formula, symmetry, case, method, remark, result
atomic H on Cl-precovered Rh(111) (4.0 Cl/nm²), -, surface cell area 1.01 nm², r2SCAN+rVV10//rev-vdW-DF2, the same calculation in rev-vdW-DF2 missed its lab check on clean surfaces; the slab's lower magnetic state isn't used, "E_f [reference species: H2(g)] -0.44 eV; change in adsorbate binding energy from the clean surface (positive = weakened, negative = strengthened) 0.20 eV"
"Si(NH2)2F-NHSiH3 + H2O reaction in aqueous solution (Si–N cleavage, silicon nitride cluster model)", -, "microsolvated by 4 additional waters, in pure water, associative channel", LC-ωPBE-D3(BJ)/SMD//B3LYP-D4, this method missed its lab check; ωB97M-V's Si-N barriers are far below those from measured etch rates, "activation free energy at 25 °C (largest rise from the reactants or any earlier minimum) 53.9 kJ mol⁻¹; log10 k (Eyring, per bond, k in s⁻¹, 25 °C, pure water) 3.4"
glassy Al2O3, -, "reaction Al-O + HBr → Al-Br + H-O of one molecule with one Al-O bond, a single typical 1.79 Å bond between the attacked Al (bound to 4 O) and the leaving O (bound to 3 Al, angles to the bond 125° and 134°)", r2SCAN+rVV10, a learned potential made the glass; other bonds change too; the molecule falls apart with no barrier, zero-point contribution to the energy of reaction (referenced to the isolated molecule and pristine glass) 0.18 eV
the reaction O2* → 2 O* on Ru/Si-terminated CsCl-type RuSi(110), -, -, optB88-vdW//rev-vdW-DF2, not checked against measurements, ΔrE for separately adsorbed species -3.77 eV
bare Pnma-NiSi(010) (shortest cell edge along b), -, "Cl atom (bonded to Mo, and to Si of the surface; one of 2 alike) of intact adsorbed MoOCl4, surface coverage 0.89 nm⁻²", r2SCAN ΔSCF on r2SCAN+rVV10 geometries, "not checked against measurements; the thin slab distorts; the surface is metastable, as it has a lower form; at best metastable, as a reacted form is lower", "Cl 2p3/2 binding energy shift relative to Cl bonded to Mo in gas-phase MoOCl4 (work function of the adsorbate-free surface added) -2.07 eV; Cl 2p3/2 XPS shift due to initial-state effects, relative to Mo-bound Cl in MoOCl4 vapor, after adding the work function of the surface without adsorbate -0.08 eV; final-state effect on the Cl 2p3/2 core-electron binding energy shift from Cl bonded to Mo in gaseous MoOCl4, with energy scales aligned by adding the adsorbate-free surface's work function -1.99 eV"
beta-Ga2O3, C2/m, "S on O's site next to interstitial Ga, charge +1, on the Ga site with 6 O at 1.94 to 2.08 Å and the O site with 3 Ga at 1.84 to 1.94 Å, atom: S with 4 Ga at 2.25 to 2.31 Å and 3 O at 2.85 to 2.90 Å, part of the defect", HSE06 ΔSCF on r2SCAN geometries, "such values missed their lab check, which had only other elements", ΔEB(S 2p) relative to S_O (q = 0) 0.71 eV
W adatom on a free-standing h-BN monolayer with a 21.8° 5-7 grain boundary with B-B bonds, -, -, rev-vdW-DF2 on r2SCAN+rVV10 geometries, not checked against measurements; assumes that the spin changes freely, "Eb(top→bottom) through the sheet, referenced to the landing site 0.99 eV; through-sheet diffusion barrier from below, starting at the landing site 0.76 eV"
Ni adatom on Ti(0001), -, -, r2SCAN+rVV10, this method missed its lab check on metal adatoms, "Ead, free-atom reference (negative for exothermic adsorption) -4.484 eV"
the reactant complex of the gas-phase reaction Hf(CH3O)3Cp + B(OH)(OSiH3)2 → Hf(OB(OSiH3)2)(CH3O)2Cp + CH3OH, -, singlet; second reactant: a molecular model of boron's hydroxyl; surface modeled: silica, ωB97X-D3(BJ), -, entropy change from the isolated reactants at 298 K and 1 bar -228.2 J/(mol K); additional inter-reactant O–B bond distance 1.53 Å; O-B Mayer bond order (extra bond between the reactants) 0.68; Hirshfeld fragment charge (first reactant) 0.23 e
"AlN(0001), with OH on three in four of the top Al atoms and H2O on the rest", -, "band of the Al-O stretch of OH2 bonded to Al (mixed with the motion of the slab's own bonds; 2 modes per cell), 1.0 nm² cell", r2SCAN+rVV10, not checked against measurements; the slab has an unscreened polarization field; noisy force constants, infrared band strength per cell for out-of-plane polarisation 9.3 km/mol
GaEt3 adsorbed on bare monoclinic ZrO2(-111), -, "undissociated, 0.75 molecules/nm²", ωB97M-V//r2SCAN+rVV10, not checked against measurements, "adsorption energy, defined as E(adsorbate/surface) − E(surface) − E(free adsorbate) -1.90 eV"
TiB2, P6/mmm, interstitial Co, PBEsol on r2SCAN geometries, not checked against measurements; may not be converged with the cell's size, solution energy of Co relative to bulk Co 6.91 eV
interstitial O in a stack of orthorhombic Hf0.5Zr0.5O2 between TiN(111) electrodes with 5.6 more O per nm², -, "5.5 Å from the electrode's outer plane at interface 1, in the orthorhombic Hf0.5Zr0.5O2, 6.3×10¹³ per cm²", r2SCAN meta-GGA, one site in one model, "defect-induced gain in Bader electrons of the electrode -0.78; Bader charge of the O atom -1.28 e; distance from the O atom to its nearest bonded neighbour, Zr 2.07 Å"
α-quartz SiO2, P3221, "Sc on Si's site, net spin 2 μB at charge +1 and 1 μB at charge 0, in a metastable form at charge +1", HISS, the same atoms are lower as another defect; such values missed their lab check, "vertical PL energy, conduction band electron captured by the defect at q = +1 6.41 eV; vertical valence-band-to-defect transition energy, initial charge +1 2.56 eV"
3C-SiC, F-43m, "B on C's site, in the growth that favours it most, with chemical potentials relative to the elements of -0.06 eV for B and -0.59 eV for C", r2SCAN with HSE06 band edges, not checked against measurements, formation energy at the VBM for charge state 0 2.19 eV; formation energy at the VBM for charge state -1 2.98 eV; defect formation enthalpy with the Fermi energy at midgap 1.87 eV
Pca2₁ Hf0.5Zr0.5O2 with 6.25% Ce on the cation sites, -, "(111) layer biaxially strained by -1%, one Hf15Zr15Ce2O64 quasirandom cell, no configurational averaging", r2SCAN+rVV10, -, average Bader charge per Ce atom 2.41 e; average Bader charge per Hf atom 2.73 e; average Bader charge per Zr atom 2.69 e; average Bader charge per O atom -1.35 e